{"compound": "the aqueous reaction CH3C(O)OOH + SiHF(SiH3)2 → CH3COOH + SiHF(SiH3)(OSiH3)", "system": "undissociated molecules at 1 mol/L in pure water, no explicit solvent", "method": "PBE0-D3(BJ)/SMD//B3LYP-D4", "remark": "checked against only a few measurements", "reaction Gibbs energy ΔrG at 25 °C [kJ mol⁻¹]": -501.8}
{"compound": "the aqueous reaction H2O + GeH2(OH)(SiH3) → H2 + GeH(OH)2(SiH3)", "system": "undissociated molecules at 1 mol/L in pure water, no explicit solvent", "method": "PBE0-D3(BJ)/SMD//B3LYP-D4", "remark": "checked against only a few measurements", "reaction Gibbs energy ΔrG at 25 °C [kJ mol⁻¹]": -11.5}
{"compound": "formation of H2O and GaCl2(OPH2)(H2O) from H2O2 and GaCl2(PH2)(H2O) in aqueous solution", "system": "undissociated species, c = 1 mol/L, pure H2O as implicit solvent only", "method": "ωB97M-V/C-PCM//B3LYP-D4", "remark": "checked against only a few measurements", "reaction Gibbs energy ΔrG at 25 °C [kJ mol⁻¹]": -324.9}
{"compound": "formation of SiF(OH)2(CH2CH2CH3) and SiH3(OH) from Si(OH)2(OSiH3)(CH2CH2CH3) and HF in aqueous solution", "system": "undissociated species, c = 1 mol/L, pure H2O as implicit solvent only", "method": "DLPNO-CCSD(T)/CBS//B3LYP-D4 plus ωB97M-V/SMD solvation", "remark": "checked against only a few measurements; the continuum hydrates HF too weakly", "reaction Gibbs energy ΔrG at 25 °C [kJ mol⁻¹]": -30.7}
{"compound": "aqueous reaction H11N7Si4 (SMILES N[Si]12N[SiH]3N[SiH](N[SiH](N3)N1)N2) + H3PO4 → H14N7O4PSi4 (SMILES N[SiH]1N[SiH]2N[SiH](N1)N[Si](N)(OP(=O)(O)O)N2)", "system": "undissociated species, c = 1 mol/L, pure H2O as implicit solvent only", "method": "ωB97M-V/SMD//B3LYP-D4", "remark": "checked against only a few measurements", "reaction Gibbs energy ΔrG at 25 °C [kJ mol⁻¹]": -129.6, "electronic reaction energy [kJ mol⁻¹]": -188.2}
{"compound": "the aqueous reaction NH3 + Si(OH)3(OSiF(OH)2) → SiF(OH)2(NH2) + Si(OH)4", "system": "undissociated molecules at 1 mol/L in pure water, no explicit solvent", "method": "LC-ωPBE-D3(BJ)/SMD//B3LYP-D4", "remark": "checked against only a few measurements", "reaction Gibbs energy ΔrG at 25 °C [kJ mol⁻¹]": 40.3}
{"compound": "aqueous reaction HF + H4O6Si4 (SMILES O1[SiH]2O[SiH]3O[SiH]1O[SiH](O2)O3) → H5FO6Si4 (SMILES O[SiH]1O[SiH]2O[SiH](F)O[SiH](O1)O2)", "system": "undissociated species, c = 1 mol/L, pure H2O as implicit solvent only", "method": "PBE0-D3(BJ)/SMD//B3LYP-D4", "remark": "checked against only a few measurements; the continuum hydrates HF too weakly", "reaction Gibbs energy ΔrG at 25 °C [kJ mol⁻¹]": -82.6}
{"compound": "formation of H2O and Si(OH)(GeH3)2(OGeH3) from H2O2 and Si(OH)(GeH3)3 in aqueous solution", "system": "undissociated species, c = 1 mol/L, pure H2O as implicit solvent only", "method": "r2SCAN-D4/SMD//B3LYP-D4", "remark": "checked against only a few measurements", "reaction Gibbs energy ΔrG at 25 °C [kJ mol⁻¹]": -434.9}